2H-silver nickelate in P6_3/mmc by r²SCAN+rVV10 => total magnetic moment per atom 0.25 μB per atom
HfTi2TaO8 in Cmmm by GGA-PBEsol => total magnetic moment per atom 0.08 μB per atom
Sn2S3Se in Cm, Cm order with 42% unlike pairs by DFT-LDA (remark: doubtful: it includes the strain energy of another functional's geometry) => ΔH_f -0.47 eV/atom
wurtzite indium nitride, under biaxial strain of -1.5% in the (11-20) plane by GFN1-xTB (tight binding) => lowest zone-centre optic mode frequency (negative when imaginary) 66.35 cm⁻¹
CoNi3Ge8 in P4/mmm, in the unit cell of CoNi3Si8 by r²SCAN => average DOS within approximately ±0.4 eV of the Fermi level 0.225 states/eV per atom
In6Te7 in P2_1/m by PBEsol0 (remark: doubtful: the step to a band edge, which was taken from another method's bands, may not hold here) => theoretical direct band gap 0.870 eV
defect chalcopyrite cadmium gallium telluride by GGA-PBEsol => bulk modulus B 30 GPa
Ga2InP3 in P3m1, under biaxial strain of -2.25% in the (0001) plane by PET-OMAD-S (machine-learned potential) => V/N 21.1 Å³ per atom
η-AuSn4 in Ccce, under biaxial strain of -2.25% in the (001) plane by GGA-PBEsol => average DOS within approximately ±0.2 eV of the Fermi level 0.443 states/eV per atom, average in-plane stress (tensile positive) -2.645 GPa
WMoN2 in P-3m1 by GGA-PBE => a-axis length 2.852 Å, c-axis length 5.739 Å, ρ 12.64 g/cm^3, mean nearest-neighbour distance 2.181 Å, shortest N–neighbor distance in the first coordination shell 2.178 Å, largest N–ligand distance in the first coordination shell 2.190 Å
Ge2Sb2Se5 in P-3m1 by rev-vdW-DF2 => ρ 5.764 g/cm^3, mean nearest-neighbour distance 2.816 Å, a-axis length 4.028 Å, c-axis length 16.07 Å, mean bond length between the Sb site and its 3 nearest neighbours 2.808 Å
ordered Ga0.25Al0.75P0.75As0.25 in R3m, +3% strain along the [0001] axis, no transverse cell relaxation by GFN1-xTB (tight binding) => energy relative to the unstrained structure 7.614 meV/atom, stress along the uniaxial loading direction (positive for tension) 3.648 GPa